| crystal | case | functional | remark | pre-modification mean ICOHP of the back bonds to Y that survive, at surface O that becomes bonded to 1 added H [eV] | avg. ICOHP (O–Y back bonds, intact), after modification, surface O bound to 1 added H [eV] |
|---|---|---|---|---|---|
| hydroxylated bixbyite Y2O3(111) (3.1 bridging OH/nm²) after adsorption of 3.1 HF/nm² | A = 1.94 nm² per surface cell | r2SCAN+rVV10 | a rebuilt layer, which a real surface needn't reach; from a provisional projection | -4.35 | -2.56 |